Simulation summary

Q: What does HSE06 on r²SCAN geometries give for an O atom (neighbours In at 2.10 Å (which has 5 O), In at 2.11 Å (5 O), In at 2.14 Å (4 O); 2.19 Å from the defect) at an O vacancy holding one H (charge -1; as H on metal; the missing O was bonded to 3 In; nearest metals In at 2.0 Å, In at 2.2 Å, In at 2.3 Å, Ga at 3.2 Å and Zn at 3.6 Å) in low-density a-InGaZnO4 model with ρ = 4.75 g·cm⁻³ (remark: such values missed their lab check; a learned potential made the glass; it may ionize in a larger cell; metals trap two of the electrons, and in HSE06 such forms are almost never as stable as charge +1)?
A: The oxygen-17 quadrupolar coupling C_Q is 3.88 MHz and the EFG asymmetry parameter η is 0.44.